We ran HISS on Pb2Sn2SeS3 in Cmmm and found that its volume is 26.0 Å³ per atom.
We ran PET-OMat-S+D3(BJ) (machine-learned potential) on Ba3As2Sb in #189 and found that its volume is 37.9 Å³ per atom.
We ran PBEsol on ScNiCr2O6 in #146 and found that its volume is 9.8 Å³ per atom.
We ran r²SCAN+SOC on La6In2AlGe in #22 and found that its volume is 30.5 Å³ per atom.
We ran HSE06 on AgAl4 in #166 and found that its volume is 16.5 Å³ per atom.
When C7H5As in Pc is calculated with rVV10, the volume is 12.2 Å³ per atom.
We ran HSE06 on Na2LiWO3F3 in R3 and found that its volume is 12.6 Å³ per atom.
We ran r2SCAN on K2PdSe2 in Immm and found that its volume is 27.1 Å³ per atom.